Computed values

We ran r2SCAN on Ce2Pa2O7 in Fd-3m and found that its ΔHf is -3.79 eV/atom.
When SrMgSn₂Cl₈ in P2/m is calculated with r²SCAN+rVV10, the ΔHf is -1.82 eV/atom.
When Mg₂CuAg in P4/mmm is calculated with r2SCAN, the ΔHf is -0.13 eV/atom.
When C4H4CdN10 in Pbcn is calculated with r²SCAN+rVV10, the ΔHf is 0.01 eV/atom.
When CsNaAu in I4/mmm is calculated with r2SCAN, the ΔHf is -0.25 eV/atom.
We ran r2SCAN on Ca2ScZn3 in Cmmm and found that its ΔHf is -0.27 eV/atom.
We ran r2SCAN on SrYCuS₃ in P2₁/m and found that its ΔHf is -1.93 eV/atom.
We ran r2SCAN on V₆Mo₅Si in Immm and found that its ΔHf is -0.21 eV/atom.
We ran r2SCAN on LiPbGaF₆ in P312 and found that its ΔHf is -2.88 eV/atom.
We ran r2SCAN on Mn3B in Cmcm and found that its ΔHf is -0.22 eV/atom.
We ran r²SCAN+rVV10 on K₃Sr₃GaSb₄ in P6₃mc and found that its ΔHf is -0.89 eV/atom.
We ran r2SCAN on TiTa₄Mo₅ in P4/mmm and found that its ΔHf is -0.15 eV/atom.